Task: estimate the r²SCAN result for CsKGa2O(BO3)2 (P-31c).
Answer: E_f -2.31 eV/atom

Q: What does HSE give for lanthanum bismuth aluminum oxide (LaBiAl2O6) (R3, no. 146)?
A: The net magnetic moment μ is 0.00 μ_B/atom.

Task: estimate the r²SCAN result for the (110) surface plane of molybdenum rhenium silicide (MoReSi3) (I4mm, no. 107).
Answer: WF 4.60 eV

Q: What does r²SCAN give for Al4F25H7Li20 (Cm, no. 8)?
A: The shear modulus is 31 GPa and the modulus of elasticity is 76 GPa.

Q: What does r²SCAN+rVV10 give for the (110) surface of Mg2HgTe3 (Cmc21)?
A: The ionization potential is 5.90 eV.

Task: estimate the HSE result for Cs5F9O6Ti4 (P6_3/mmc, no. 194).
Answer: E_f -3.09 eV/atom

Q: What does r²SCAN give for the (20-21) surface plane of Mg-Au-Ga compound MgAu2Ga (P6_3/mmc, no. 194)?
A: The surface energy σ is 1.04 J/m^2.

Task: estimate the r²SCAN result for vanadium gallium carbide (V3Ga2C2) (P6_3/mmc, no. 194).
Answer: average volume per atom 11.9 Å³ per atom

Q: What does r²SCAN give for the Sr-Ga compound Sr2Ga (Pnma, no. 62)?
A: The net magnetic moment μ is 0.00 μ_B/atom.

Task: estimate the r²SCAN result for Mo8SSi15 (P4mm, no. 99).
Answer: net magnetic moment μ 0.00 μ_B/atom

Q: What does r²SCAN give for pyrochlore yttrium hafnate (Fd-3m, no. 227)?
A: The E_f is -3.87 eV/atom.

Task: estimate the r²SCANh result for magnesium cadmium arsenide (Mg2CdAs2) (Pmma, no. 51).
Answer: E_f -0.56 eV/atom